Simulation summary

At the DFT-PBEsol level, the orthorhombic HfSiO4(010) surface [Cmmm, #65] (13.1 Å slab) shows a calculated minimum direct band gap of 1.522 eV.